DFT results

O(2×2)/Ru(0001) surface with hcp-site O at 1/4 ML coverage, surface O atom (bonded to 3 Ru, and to Mo of the adsorbate; 0.4 Å above the adsorbate-free surface's top heavy atom) beside the adsorbed product of the step MoO2Cl2 → MoO2Cl* + Cl*, adsorbed at a surface density of 0.99 × 10¹⁴ per cm²; r2SCAN+rVV10 (remark: the product may have lower forms); O-Ru bond length (min) 2.09 Å; largest bond length d(O–Ru) 2.44 Å; O–Mo bond length to the adsorbate 1.92 Å